Calculated properties

Cd2Zn4STe2Se3 in Cm by PET-OMat-S (machine-learned potential) -> E_form -0.60 eV atom⁻¹
ordered Si0.5Ge0.3125Sn0.1875 in P3m1 by PBEsol0 -> theoretical largest Eg near the Fermi energy 0.515 eV, theoretical HOMO-LUMO gap 0.515 eV